Calculated properties

Q: What does r2SCAN give for Li$_2$LaYSe$_4$ (lithium lanthanum yttrium selenide) [#10]?
A: The harmonic mean of the directional hole effective masses is 0.795 m_0.

Task: estimate the rev-vdW-DF2 result for SrPbHg$_2$O$_2$S$_2$ [#156].
Answer: harmonic mean of the directional hole effective masses 0.570 m_0

Q: What does PBEsol give for rock-salt NaBr (uniaxial [110] strain of -2%)?
A: The harmonic mean of the directional hole effective masses is 0.981 m_0, the ΔE vs. the undeformed cell is 1.160 meV atom⁻¹ and the uniaxial tensile stress (negative in compression) is -0.561 GPa.

Task: estimate the r²SCAN+D3(BJ) result for AgGaSiSe$_4$ [#82] (remark: doubtful).
Answer: harmonic mean of the directional hole effective masses 1.374 m_0

Task: estimate the TASK result for Li$_9$NSe$_3$ [#221].
Answer: harmonic mean of the directional hole effective masses 1.119 m_0

Q: What does PBEsol give for PbHg4Se5 [Imm2]?
A: The harmonic mean of the directional hole effective masses is 1.700 m_0.

Task: estimate the AM05 result for Ag$_2$TeI$_4$ [#87].
Answer: harmonic mean of the directional hole effective masses 1.865 m_0, VRH shear modulus G 4.33 GPa, polycrystalline Young's modulus (Hill) 8.33 GPa, C$_{11}$ 10.15 GPa and C$_{12}$ -6.48 GPa

Q: What does WC give for RbKH$_2$ (rubidium potassium hydride) [#160] (remark: doubtful)?
A: The harmonic mean of the directional hole effective masses is 1.053 m_0.

Q: What does LAK give for LiCa$_2$NS [#123] (remark: doubtful)?
A: The harmonic mean of the directional hole effective masses is 1.076 m_0.

Task: estimate the LDA result for Mg$_2$Ge$_2$As$_3$P [#5].
Answer: harmonic mean of the directional hole effective masses 0.176 m_0 and mixing enthalpy with respect to I-42d MgGeP$_2$ and I-42d MgGeAs$_2$ 2.446 meV atom⁻¹

Q: What does TASK give for Ba$_2$SrPbSe$_4$ (barium strontium lead selenide) [#10] (remark: doubtful)?
A: The harmonic mean of the directional hole effective masses is 0.670 m_0.

Q: What does optB86b-vdW+U give for PbCu$_2$SiSe$_2$Te$_2$ [#5]?
A: The harmonic mean of the directional hole effective masses is 0.740 m_0.

Task: estimate the WC result for LiNbRhGa [F-43m].
Answer: harmonic mean of the directional hole effective masses 0.259 m_0

Task: estimate the vdW-DF-cx result for In$_3$Ga$_2$Al$_2$As$_7$ (indium gallium aluminum arsenide) [#119] (remark: doubtful: the gap is so narrow that the bands may be inverted).
Answer: harmonic mean of the directional hole effective masses 0.061 m_0

Task: estimate the LDA result for Na$_2$AlI$_3$ (sodium aluminum iodide) [#71].
Answer: harmonic mean of the directional hole effective masses 0.382 m_0

Q: What does mTASK give for YGe$_2$TaO$_8$ [#119]?
A: The harmonic mean of the directional hole effective masses is 0.971 m_0.

Q: What does r2SCAN give for CsKPdO2 [C2/m] (remark: doubtful)?
A: The harmonic mean of the directional hole effective masses is 1.763 m_0.

Task: estimate the r²SCAN+D4 result for Mg$_2$Cd$_3$Se$_2$Te$_3$ [#44].
Answer: harmonic mean of the directional hole effective masses 0.366 m_0

Q: What does PBEsol give for CsBiF$_4$ (cesium bismuth fluoride) [#123] (remark: doubtful)?
A: The harmonic mean of the directional hole effective masses is 4.300 m_0.

Task: estimate the PBEsol result for ZnHfN$_2$ (zinc hafnium nitride) [#141].
Answer: harmonic mean of the directional hole effective masses 0.560 m_0, VRH shear modulus G 98.20 GPa, polycrystalline Young's modulus (Hill) 251.7 GPa, relative energy vs. the P3m1 polymorph 61.31 meV atom⁻¹, Hill-averaged Poisson ratio 0.282 and longitudinal sound velocity v$_l$ (polycrystalline) 5.664 km s⁻¹

Q: What does PBEsol give for IrTaO$_4$ (iridium tantalum oxide) [#109]?
A: The harmonic mean of the directional hole effective masses is 1.131 m_0, the VRH shear modulus G is 88.61 GPa, the polycrystalline Young's modulus (Hill) is 239.4 GPa, the C$_{11}$ is 562.1 GPa and the C$_{12}$ is 37.44 GPa.

Task: estimate the rVV10 result for ScBi$_3$Se$_4$Cl$_4$ [#8].
Answer: harmonic mean of the directional hole effective masses 1.329 m_0, VRH shear modulus G 13.07 GPa, polycrystalline Young's modulus (Hill) 33.52 GPa, highest phonon frequency at q = 0 for the cell used in the calculation 270.6 1/cm, mixing enthalpy with respect to P63mc BiSeCl and P63mc ScSeCl -0.619 meV atom⁻¹ and Hill-averaged Poisson ratio 0.282

Task: estimate the TASK result for CsK$_3$H$_4$ (cesium potassium hydride) [#139].
Answer: harmonic mean of the directional hole effective masses 1.222 m_0

Task: estimate the SCAN result for Cs$_4$GaI$_5$ (cesium gallium iodide) [#79] (remark: doubtful).
Answer: harmonic mean of the directional hole effective masses 3.498 m_0

Task: estimate the optB88-vdW result for LuInGa$_2$N$_4$ (lutetium indium gallium nitride) [#82].
Answer: harmonic mean of the directional hole effective masses 1.595 m_0

Task: estimate the r2SCAN result for Na$_2$SrOsO$_6$ (sodium strontium osmium oxide) [#225] (remark: doubtful).
Answer: harmonic mean of the directional hole effective masses 2.866 m_0

Q: What does SCAN+rVV10 give for LaAgCdAs$_2$ (lanthanum silver cadmium arsenide) [#156]?
A: The harmonic mean of the directional hole effective masses is 0.181 m_0.

Q: What does HSE06 give for CaSiF6 [Fm-3m] (remark: doubtful)?
A: The harmonic mean of the directional hole effective masses is 4.766 m_0.

Q: What does mBEEF give for MgCdZn$_2$Te$_4$ (magnesium cadmium zinc telluride) [#111]?
A: The harmonic mean of the directional hole effective masses is 0.299 m_0.

Q: What does TM give for Ca$_2$AsP$_7$ [#1]?
A: The harmonic mean of the directional hole effective masses is 0.596 m_0.

Q: What does GLLB-SC give for BeZnTe2 [P3m1]?
A: The harmonic mean of the directional hole effective masses is 0.331 m_0.

Q: What does TASK give for Be$_2$ZnCdTe$_4$ (beryllium zinc cadmium telluride) [#7]?
A: The harmonic mean of the directional hole effective masses is 0.369 m_0.